First-principles data

crystal	system	method	remark	result
amorphous In-Zn oxide (In:Zn = 5:1)	O atom (neighbours In at 2.10 Å (which has 5 O), In at 2.12 Å (5 O), In at 2.15 Å (6 O); 2.96 Å from the defect) at an O vacancy (charge +1; the missing O was bonded to 3 In; nearest metals In at 1.9 Å, In at 2.0 Å, In at 2.1 Å, In at 3.5 Å and In at 3.8 Å)	HSE06 on r²SCAN geometries	not checked against measurements; a learned potential made the glass; it may ionize in a larger cell; this form is never the stable one in HSE06	isotropic ¹⁷O hyperfine constant a_iso -38.9 MHz; smallest-magnitude principal value of the ¹⁷O hyperfine tensor -30.6 MHz; principal ¹⁷O hyperfine coupling constant of intermediate magnitude -30.8 MHz; oxygen-17 principal hyperfine parameter A of largest magnitude -55.4 MHz
gaseous SbCl2(NMe2)	name: dichloro(dimethylamido)antimony	ωB97M-V//ωB97X-D3(BJ)	-	E(cation//cation) − E(cation//neutral) -0.64 eV
amorphous InGaZnO4 (cooled at 270 K/ps)	O atom (bonded to 1 In and 2 Ga; 3.48 Å from the defect) at interstitial H (charge -1; as a hydroxyl; nearest metals Zn at 2.4 Å, Ga at 2.4 Å, Ga at 2.5 Å, In at 2.7 Å and Zn at 2.7 Å)	LAK on r²SCAN geometries	such values missed their lab check; a learned potential made the glass; the structure isn't a minimum in HSE06; it may ionize in a larger cell; metals trap two of the electrons, and in HSE06 such forms are almost never as stable as charge +1	¹⁷O quadrupole coupling C_Q (eQV_zz/h) 5.22 MHz
gaseous nPrSH	name: 1-propanethiol	ωB97M-V//ωB97X-D3(BJ)	not checked against measurements; the ion is at best metastable	adiabatic electron affinity (anion is a weakly bound complex of fragments) -0.67 eV